Calculated properties

## Ca₂MgIr₄Ge₃ in P-4m2
r2SCAN meta-GGA results
states at Fermi level with spin-orbit coupling: 0.35 per eV per atom

## Ca₂Rh₄Sn₃Ge in P-4m2
r2SCAN meta-GGA results
states at Fermi level with spin-orbit coupling: 0.48 per eV per atom

## HfOsGe in P-62m
r2SCAN meta-GGA results
states at Fermi level with spin-orbit coupling: 0.41 per eV per atom

## Pd₃Pt₂Cu₄ in C2/m
r2SCAN meta-GGA results
states at Fermi level with spin-orbit coupling: 0.64 per eV per atom

## SrGaBi₂ in P4/mmm
r2SCAN+rVV10 results
states at Fermi level with spin-orbit coupling: 0.32 per eV per atom

## Sc₂Po₃ in C2/m
r2SCAN+rVV10 results
states at Fermi level with spin-orbit coupling: 0.17 per eV per atom

## W₃MnB₄ in Pmm2
r2SCAN meta-GGA results
states at Fermi level with spin-orbit coupling: 0.31 per eV per atom
cohesive energy with spin-orbit coupling: 6.74 eV/atom

## B2 HfPt in Pm-3m
r2SCAN meta-GGA results
states at Fermi level with spin-orbit coupling: 0.70 per eV per atom
cohesive energy with spin-orbit coupling: 6.58 eV/atom

## Ta2Nb3In in P4/mmm
r2SCAN meta-GGA results
states at Fermi level with spin-orbit coupling: 0.77 per eV per atom

## HfTi2Ir2In3 in Amm2
r2SCAN meta-GGA results
states at Fermi level with spin-orbit coupling: 0.23 per eV per atom

## Nb₄WMo in Cmmm
r2SCAN meta-GGA results
states at Fermi level with spin-orbit coupling: 0.88 per eV per atom

## Y8NiSn2 in C2/m
r2SCAN meta-GGA results
states at Fermi level with spin-orbit coupling: 0.78 per eV per atom

## Yb₂Ni₁₂P₇ in P-6
r2SCAN meta-GGA results
states at Fermi level with spin-orbit coupling: 0.87 per eV per atom

## LaAu2Sn2 in P21/m
r2SCAN meta-GGA results
states at Fermi level with spin-orbit coupling: 0.38 per eV per atom

## La₂Ir₄SbAs₃ in P-4m2
r2SCAN meta-GGA results
states at Fermi level with spin-orbit coupling: 0.53 per eV per atom

## PaSc₂Co₂ in Immm
r2SCAN meta-GGA results
states at Fermi level with spin-orbit coupling: 0.92 per eV per atom